Calculated properties

Formula & System & Method & Remark & Maximum void radius (center to nearest nucleus) at 27% strain [Å] & Maximum interatomic lateral slip at 27% strain [Å] \\
\hline
Zr substituting for Ni at the Σ5 (310)[001] symmetric tilt grain boundary in CsCl-type NiAl & 0 K tensile test normal to the grain boundary with no lateral cell relaxation, one Zr atom for every 0.52 nm² of boundary, 112-site bicrystal model measuring 5.7 Å in its narrowest direction with a boundary every 13 Å, original gauge length for strain taken as the clean bicrystal's length & r2SCAN & not fully relaxed & 3.6 & 3.2 \\